DFT results

With r2SCAN with HSE06 band edges, we obtain for a Pd interstitial in ScAl7N8 [Cm, monoclinic] (ordered phase of the alloy) (remark: a lower state may be missing; the carriers may be the host's own; a charge may not be stable; a further charge may be stable) a maximum stable charge state, q_max of 4 e.
With PBEsol ΔSCF on r2SCAN+rVV10 geometries, we obtain for a Cl atom (in Cl3Si; bonded to Si, and to Al of the surface; Cl-Si 2.24 Å, Cl-surface Al 2.34 Å) of the adsorbed product of the step Si2Cl6 → SiCl3* + SiCl3* (SiCl3 = trichlorosilyl) on bare AlN(10-10) (coverage 1.08 per nm²) (remark: not checked against measurements; the product may have lower forms) a ΔBE(Cl 2p3/2) vs. Cl bonded to Si in Si2Cl6(g) of -1.66 eV.
Calculations on an O atom (bonded to 1 In and 2 Ga; 2.72 Å from the defect) at an O vacancy holding one H (charge -1; as H on metal; the missing O was bonded to 1 In and 2 Ga; nearest metals Ga at 1.6 Å, Ga at 1.6 Å, In at 2.3 Å, In at 3.4 Å and Ga at 3.6 Å) in a-InGaO (In:Ga = 1:1) with DFT (r2SCAN) (remark: not checked against measurements; a learned potential made the glass; metals trap two of the electrons, and in HSE06 such forms are almost never as stable as charge +1; without the cell's charged background, about 0.2 eV higher per unit of positive charge; with the core hole its sign may differ) yield a ΔEB(O 1s, initial state) with respect to the pristine-film O average of 0.33 eV and an initial-state oxygen 1s core-electron binding energy minus that of the same atom without the defect of -0.13 eV.
With harmonic transition-state theory on rev-vdW-DF2, we obtain for the reaction Mo(C6H6)2* → Mo(cyclo[CCHCHCHCHCH])(C6H6)* + H* on Si-terminated tetragonal MoSi2(112) precovered with 4.8 I per nm² (lateral cell area: 1.65 nm²) (remark: this method missed its lab check on clean surfaces' barriers; includes a transfer of charge that depends on the cell, and is probably overstated; the surface itself rearranges; the layer rearranges into a higher form than its reference, and a lower one may exist; only an estimate, as no saddle converged; may be too fast, as any rise to the separated fragments isn't counted) a log₁₀ of the forward rate constant kf (s⁻¹) at 200 °C of -1.3, a log₁₀ of the forward rate constant kf (s⁻¹) at 300 °C of 1.0 and a log₁₀ of the forward rate constant kf (s⁻¹) at 400 °C of 2.6.
Calculations on the gas-phase oxidative-addition pathway from MoI4 + CH3OH to MoH(CH3O)I4 with ωB97X-D3(BJ) (remark: spin-contaminated) yield an entropy of activation at 298 K with respect to the free reactants (singlet channel, 1 bar standard state) of -155.0 J/(mol K) and a ZPVE term in the enthalpy barrier for the singlet channel with respect to infinitely separated reactants of -12.7 kJ mol⁻¹.
With r2SCAN ΔSCF on r2SCAN+rVV10 geometries, we obtain for a surface N atom (bonded to 2 Si, and to Hf of the adsorbate; 0.2 Å below the adsorbate-free surface's top heavy atom; one of 3 alike) beside intact adsorbed HfCp(NMe2)3 on bare β-Si3N4(0001) (coverage 0.67 per nm²) (remark: its lab check passed, but had no case like this; the surface is metastable, as it has a lower form; partly dissociated, with a bond stretched by over 18%; at best metastable, as a reacted form is lower) an EB(N 1s) (adsorbate-free surface E_vac = 0, calibrated to one experimental line) of 401.95 eV, a XPS chemical shift of N 1s from the substrate component of -0.69 eV, a ΔBE_initial(N 1s) vs. substrate peak of -0.31 eV and a final-state term of ΔEB(N 1s) relative to the substrate peak of -0.38 eV.
Calculations on an extra Ta atom in OSG (SiCOH) in which one quarter of the bridges are CH2 (in charge state +1, mean value across supercells) with DFT (r2SCAN) (remark: not checked against measurements; the glass is a bond-switching model; an electronic state is unsure; a saddle is unconfirmed; a lower path may be missing) yield an Em (10 Å, from lowest-energy site) of 4.94 eV.
With DFT (r2SCAN), we obtain for B interstitial diffusion within the plane of the Σ3 (111)[1-10] symmetric tilt GB in CsCl-type RuAl (remark: not checked against measurements; some host atoms leave their sites in the lowest form) a ΔEm ([1-10]) of 0.91 eV, a ΔEm ([11-2]) of 0.91 eV, a minimum migration barrier over directions, relative to the bulk value of -0.47 eV and a migration barrier in the easiest direction minus the bulk's, plus the segregation energy of -0.59 eV.
Calculations on the (110) surface of Pt2Si [I4/mmm] (16.7 Å slab, relaxed in the 1×1 cell, cut between atomic planes 1.39 Å apart, with Pt outermost on one side and Si on the other, on the side cut with Si outermost, for the outermost Si atom) with DFT (r2SCAN) yield an outward relaxation relative to the bulk-terminated position of -0.12 Å, a lateral displacement relative to the bulk-terminated position of 0.00 Å, a Bader effective charge Q of 1.14 e and a closest Si-Pt contact of 2.382 Å.
Calculations on Ga on Si's site near the interface of Si3N4 on the polar faces of GaN (5.6 Å into the amorphous Si3N4 from interface 1, the Ga face, (0001), of GaN against Si3N4, at a site bonded to 4 N) with hybrid DFT (HSE06) (remark: one site in one model) yield a net spin moment of the cell at charge 0 of 1 μ_B, a distance from the Ga atom to its nearest bonded neighbor, N, in the 0 charge state of 1.802 Å, an intrinsic atomic orbital charge, Ga atom, q = 0 of 0.94 e and a largest atomic Hirshfeld spin population, on N, charge state 0 of 0.66 μ_B.
With rev-vdW-DF2, we obtain for the reaction Ta(CH3)3Cl2* → Ta(CH3)2Cl2* + CH3* on Al-terminated Al3Ta(110) precovered with 3.6 CH3CH(CH2)CH3 per nm² (1.4 nm² cell) (remark: this method missed its lab check on clean surfaces' barriers; DFT didn't follow the whole path) a forward activation barrier from the adsorbed reactant of 1.18 eV and an ETS relative to the gas-phase reactant of 0.74 eV.
Calculations on Mo substituting for Al at the (112)[1-10] symmetric tilt grain boundary in θ-CuAl2 (1.21 solute atoms per nm²) with DFT (PBEsol) (remark: not checked against measurements; may include another fault beside the boundary; a lower structure may exist) yield a segregation energy relative to the equivalent site in bulk CuAl2 (negative if bound), most stable site of -0.76 eV.
Calculations on Mg impurity at the Σ5 (210)[001] symmetric tilt grain boundary in face-centered cubic Al (one impurity atom per 0.89 nm²) with DFT (PBEsol) (remark: only its sign in r2SCAN was checked against measurements) yield a free-surface minus interface segregation energy per solute atom (Rice-Wang, negative = embrittling), with the solute at its as-cleaved surface site of -0.04 eV.
With PW6B95-D3(BJ)//ωB97X-D3(BJ), we obtain for the gas-phase oxidative addition RhH(CO)3 + H2S → RhH2(SH)(CO)3 (remark: the same calculation in ωB97M-V missed its lab check on activation energies) an activation enthalpy ΔH‡ at 298 K for the singlet pathway from isolated reactants of 42.7 kJ mol⁻¹.
Calculations on an O atom (neighbours Ga at 1.87 Å (which has 5 O), Ga at 1.89 Å (4 O), In at 2.26 Å (6 O); 4.05 Å from the defect) at an O vacancy holding one H (charge 0; as H on metal; the missing O was bonded to 1 In and 2 Ga; nearest metals Ga at 1.9 Å, In at 2.2 Å, Ga at 2.3 Å, Ga at 3.1 Å and Ga at 3.5 Å) in a-InGaO (In:Ga = 1:5) with HSE06 on r2SCAN geometries (remark: a learned potential made the glass; this form is never the stable one in HSE06) yield an atomic s spin population ρs in the PAW sphere of 0.006 electrons and a np↑ − np↓ within the atomic PAW sphere of 0.043 electrons.
With r2SCAN+rVV10, we obtain for a bilayer of α-In2Se3-type In2Te3 (fourfold side down) in AbBcA BaAcB stacking (sites lettered from the bottom, anions in capitals) (remark: not checked against measurements; rough, as the gap is nearly or fully closed; a layer's own planes slip at some shifts, so it may keep its form only by symmetry) a vacuum-aligned VBM (top-side vacuum, at fractional distance 0.29 from Γ to M) of -5.794 eV, a layer 1 contribution to the VBM (layers counted from the bottom) of 0.00 %, a layer 2 contribution to the VBM (layers counted from the bottom) of 100 %, an E_CBM at M w.r.t. the vacuum above the top surface of -5.649 eV, a share of the CBM partial charge density in layer 1 from the bottom of 92 % and a share of the CBM partial charge density in layer 2 from the bottom of 8 %.
Calculations on a hydroxyl's O at interstitial H (charge +1) in amorphous indium gallium zinc oxide with an atomic ratio of In:Ga:Zn = 3:2:1 with LAK with a full core hole on r2SCAN geometries (remark: such values missed their lab check; a learned potential made the glass; some sites include a lasting rearrangement of the glass) yield a mean O K-edge absorption threshold energy over the 8 sites coordinated to 2 In and 1 Ga (defined at 0.25 Mb, 1 eV broadening, energy axis calibrated on the measured ZnO peak) of 533.69 eV, a mean O K-edge absorption threshold energy over the 4 sites coordinated to 2 In and 1 Zn (defined at 0.25 Mb, 1 eV broadening, energy axis calibrated on the measured ZnO peak) of 533.24 eV, a mean O K-edge absorption threshold energy over the 5 sites coordinated to 1 In and 1 Ga (defined at 0.25 Mb, 1 eV broadening, energy axis calibrated on the measured ZnO peak) of 533.63 eV, an E_centroid (O K-edge XAS, 528–548 eV, 1 eV broadening, calibrated to expt. ZnO peak, avg. of 32 sites) of 539.38 eV, a lowest O K-edge XAS centroid among 32 sites (528–548 eV window, 1 eV broadening, aligned to the experimental peak of ZnO) of 538.90 eV and an O K-edge absorption centroid (528–548 eV, 1 eV broadening, calibrated to the measured ZnO peak, maximum over 32 sites) of 540.01 eV.
Calculations on the reaction MoO2Br2* → MoO2Br* + Br* on Mo(321) precovered with 5.4 Al per nm² (1.11 nm² cell) with r2SCAN+rVV10//rev-vdW-DF2 (remark: the same calculation in rev-vdW-DF2 missed its lab check on clean surfaces' barriers; the clean surface's value is doubtful) yield a change in apparent activation energy relative to the clean surface, both measured from the gas phase of 1.63 eV.
Calculations on the reaction CH2* → CH* + H* on Si/Ti-terminated Ti5Si3(0001) with harmonic transition-state theory on rev-vdW-DF2 (remark: this method missed its lab check on barriers; the program warned about an electronic state) yield a log₁₀ of the forward rate constant kf (s⁻¹) at 200 °C of 7.9, a log₁₀ of the forward rate constant kf (s⁻¹) at 300 °C of 8.8, a log₁₀ of the forward rate constant kf (s⁻¹) at 400 °C of 9.3 and a base-10 logarithm of the per-site reverse rate constant in s⁻¹ at 300 °C and unit coverages of -0.3.
Calculations on a pair made of a B substitutional on Ga and a P substitutional on N in hexagonal GaN (charge +1, spin 1/2, about Cs symmetry, nucleus: Ga with 4 N at 1.95 to 2.09 Å, 3.1 Å from the atom with the most spin) with hybrid DFT (HSE06) (remark: this charge is never the stable one; the isotropic part lacks core polarization) yield a principal value of A(⁶⁹Ga) closest to zero of -23.5 MHz, a ⁶⁹Ga A-tensor eigenvalue of intermediate magnitude of -28.6 MHz and a largest-magnitude principal value of the ⁶⁹Ga hyperfine tensor of -29.2 MHz.
Calculations on N on O's site in ZrSiO4 [I41/amd] with hybrid DFT (HSE06) (remark: a further charge may be stable; not checked against measurements) yield a q_min (lowest stable charge state) of -1 e.
Calculations on the ligand substitution [Zr(OH)2(H2O)6]²⁺ + C10H16N2O8 ⇄ [Zr(C10H14N2O8)(H2O)2]²⁺ + 6 H2O in aqueous medium (ligand, in any protonation state: ethylenediaminetetraacetate) with ωB97M-V/C-PCM//B3LYP-D4 with no outer waters (remark: not checked against measurements, and ωB97M-V/SMD's mean absolute error on binding constants is 9.3 log units) yield a common logarithm of the reaction equilibrium constant at 25 °C of 24.6.
Calculations on a loss peak (mostly the bend of OH bonded to Hf and Si) in the infrared difference spectrum (after less before, reacting groups only, field normal to the surface, 20 cm-1 line width) of the step O-H* + O-Hf(OH)3* → (O)2Hf(OH)2* + H2O (earlier: HfCl4 binds at O-H and loses Cl as HCl, then H2O replaces the grafted group's Cl with OH, releasing HCl (three times)) on amorphous SiO2 surface with 4.1 OH groups per nm² (A_cell = 1.5 nm²) with r2SCAN+rVV10 (remark: such values missed their lab check in r2SCAN+rVV10; one small patch, and a learned potential made the glass; the product may have lower forms) yield a harmonic vibrational frequency of 1174 cm^-1.
With LAK on r2SCAN geometries, we obtain for an In atom (bonded to 6 O; 2.48 Å from the defect) at an O vacancy holding one H (charge +1; as H on metal; the missing O was bonded to 4 In; nearest metals In at 2.0 Å, In at 2.4 Å, In at 2.5 Å, In at 2.6 Å and In at 3.4 Å) in In2O3 in the amorphous state (remark: such values missed their lab check, which had only other elements; a learned potential made the glass) an indium-115 quadrupolar coupling C_Q of 319 MHz.